When a neutral N vacancy (site 3 of 4) in Ti2AlN3 in P-1 (36-atom cell) is calculated with r2SCAN meta-GGA, the mean radial displacement of the defect's first coordination shell (positive outward) is 0.059 Å and the displacement d_max of the most displaced host atom is 0.102 Å.

We ran GGA-PBEsol on the Vac_Au⁰ defect in intermetallic AuCd in #166 (32-atom supercell) and found that its mean radial displacement of the defect's first coordination shell (positive outward) is -0.045 Å and its displacement d_max of the most displaced host atom is 0.066 Å.